Calculated properties

r2SCAN+U gives Fe4Li9Na8O16 (space group P1) a net magnetization of 0.0 μ_B/atom.
r2SCAN meta-GGA gives Mg2N8Si5 (space group Cc) a net magnetization of 0.0 μ_B/atom.
r2SCAN+rVV10 predicts that half-Heusler CoNbSb (space group F-43m) has a net magnetization of 0.3 μ_B/atom.
r2SCAN+rVV10 predicts that Mg4CdSe5 (space group Cmc21) has a net magnetization of 0.0 μ_B/atom.
r2SCANh predicts that Al3BGa12P16 (space group I-43m) has a net magnetization of 0.0 μ_B/atom.
r2SCAN+rVV10 predicts that AsNa3Se3 (space group P2_13) has a net magnetization of 0.0 μ_B/atom.
r2SCAN meta-GGA gives Ca3Mg4O24Si8Sr (space group P2) a net magnetization of 0.0 μ_B/atom.
r2SCAN+rVV10 gives Mo7PtSe16 (space group P1) a net magnetization of 0.0 μ_B/atom.